Computed values

Q: What does r2SCAN give for NbMnIr2 in P4/mmm?
A: The Fermi-level DOS projected onto Nb 4d orbitals (per eV per Nb atom) is 0.80, the Fermi-level DOS projected onto Mn 3d orbitals (per eV per Mn atom) is 0.84 and the Fermi-level DOS projected onto Ir 5d orbitals (per eV per Ir atom) is 0.40.

Q: What does r2SCAN give for Ag4Ru6O19 in I23?
A: The ħω_p is 1.09 eV, the v_F,rms is 1.12 ×10⁵ m/s, the ρ_0 × λ is 50.2 ×10⁻¹⁶ Ω m² and the spin polarization of the current is -12 %.

Task: estimate the r2SCAN result for ScRu2Si2 in I4/mmm.
Answer: volume-normalised absorption cross-section of a small spherical particle in water over 400–700 nm 16 μm²/μm³ and volume-normalised absorption cross-section of a small spherical particle in water over 700–1350 nm 7.6 μm²/μm³

Q: What does r2SCAN give for HfTiSn in P63/mmc?
A: The Ti quadrupolar coupling constant C_Q (absolute value) is 33.3 MHz, the highest ν_NQR(Ti) is 7.14 MHz, the main component V_zz of the EFG tensor at Sn is 6.14 ×10²¹ V/m² and the η of the EFG at Sn is 0.00.

Task: estimate the r2SCAN result for Sc5TiIn6 in Immm.
Answer: highest spin moment in any atom-centred sphere 1.41 Bohr magnetons

Q: What does r2SCAN give for Nb2Mn in I4/mmm?
A: The 11 component of the elastic stiffness tensor in Voigt notation is 346 GPa, the 12 component of the elastic stiffness tensor in Voigt notation is 146 GPa, the 13 component of the elastic stiffness tensor in Voigt notation is 149 GPa, the 33 component of the elastic stiffness tensor in Voigt notation is 307 GPa, the 44 component of the elastic stiffness tensor in Voigt notation is 71.3 GPa and the 66 component of the elastic stiffness tensor in Voigt notation is 56.4 GPa.

Q: What does r2SCAN give for MgCu14Si in Amm2?
A: The ħω_p is 5.80 eV, the v_F,rms is 6.92 ×10⁵ m/s, the ρ_0 × λ is 10.9 ×10⁻¹⁶ Ω m², the smallest intraband plasma frequency is 5.45 eV, the largest intraband plasma frequency is 6.16 eV and the resistivity scaling figure of merit ρλ for the best axis is 9.93 ×10⁻¹⁶ Ω m².

Task: estimate the r2SCAN result for Cu2ZnAlSe4 in I-42m.
Answer: mean Bader atomic volume of copper 14.8 Å3, mean Bader atomic volume of zinc 14.5 Å3, mean Bader atomic volume of aluminum 6.5 Å3 and mean Bader atomic volume of selenium 30.5 Å3

Q: What does r2SCAN give for NbMn2P12 in C2/c?
A: The energy above hull (E_hull) is 0.0 meV/atom, the cohesive energy E_c is 3.96 eV per atom and the calculated density is 4.25 g/cm^3.

Q: What does r2SCAN+U give for Sr5Ca3Mn5Ti3O24 in P1?
A: The mean Bader atomic volume of strontium is 14.7 Å3, the mean Bader atomic volume of calcium is 11.5 Å3, the mean Bader atomic volume of manganese is 6.6 Å3, the mean Bader atomic volume of titanium is 6.6 Å3 and the mean Bader atomic volume of oxygen is 11.8 Å3.

Q: What does r2SCAN give for MnFeSi4 in P4/mmm?
A: The ε″ (interband, 3 eV) is 12 and the ε″ (interband, 5 eV) is 19.

Q: What does HSE06 give for Ti2Co2RhIrSi2 in P-4m2?
A: The computed direct band gap is 1.14 eV.

Task: estimate the r2SCAN+rVV10 result for PbBi2Se4 in R-3m.
Answer: 6s orbital population per Pb atom (occupied states) 1.9, centre of gravity of the occupied Pb 6s states with respect to the top of the valence band -7.38 eV, 6p orbital population per Pb atom (occupied states) 1.6, 6s orbital population per Bi atom (occupied states) 2.0, centre of gravity of the occupied Bi 6s states with respect to the top of the valence band -10.46 eV and 6p orbital population per Bi atom (occupied states) 2.3

Q: What does r2SCAN give for Ti3RhIr2 in P4/mmm?
A: The ε″ (interband, 3 eV) is 24 and the ε″ (interband, 5 eV) is 13.

Q: What does r2SCAN+rVV10 give for C6H12ClCuNO5 in Cc?
A: The shortest Cu–Cl bond length is 2.22 angstrom.

Q: What does r2SCAN give for Cs3PbCd2F9 in P-3m1?
A: The m_e* (DOS) is 0.57 m0, the effective density of states in the conduction band at 300 K is 1.1e+19 cm^-3, the ΔE to next CB is 1.31 eV, the m_h* is 1.2 m0, the hole DOS effective mass is 1.9 m0 and the effective density of states in the valence band at 300 K is 6.5e+19 cm^-3.